DFT results

Q: What does HSE06 hybrid DFT give for rhodium at the tantalum position (Rh_Ta) in rock-salt tantalum monocarbide (1 out of 16) (remark: doubtful: it includes the strain energy of another functional's geometry)?
A: The substitutional energy is 4.0 eV.

Q: What does vdW-DF2 give for I substituting for Se (site 2 of 3) in Hg6SSe5 (space group C2) (1 in 15) (remark: doubtful: it includes the strain energy of another functional's geometry)?
A: The substitutional energy is 0.2 eV.